1. CuInSbTe4 (Imma, No. 74): DFT (PBEsol) (remark: without LO-TO splitting) highest zone-center phonon 178 cm⁻¹
2. MnMoAs2 (Pmn21, No. 31), spins up-down-up-down: N12 largest spin moment on one atom 2.184 μB, energy relative to the parallel start 140.2 meV per Mn atom
3. MgY2HfO6 (R-3, No. 148): DFT (r2SCAN) elastic constant C13 39.53 GPa, elastic constant C33 137.7 GPa, elastic constant C44 51.60 GPa, Poisson's ratio (Hill average) 0.246, longitudinal speed of sound in a polycrystal 5.837 km/s, transverse speed of sound in a polycrystal 3.385 km/s
4. Fe2KSe2 (I4/mmm, No. 139): PET-OMat-S (machine-learned potential) volume 21 Å³ per atom
5. Zr6PdSn (P3, No. 143): hybrid DFT (HSE06) volume 21 Å³ per atom
6. ZrNi2Al5 (I4/mmm, No. 139): EAM (force field) (remark: doubtful: it relaxed to a cell whose proportions differ from the given one's by over 8%) volume 16 Å³ per atom
7. MgSn3C (Pm-3m, No. 221): DFT (r2SCAN) volume 22 Å³ per atom
8. Ta4Co5P5 (I-4), at 4 GPa: vdW-DF2 calculated band gap 1.2 eV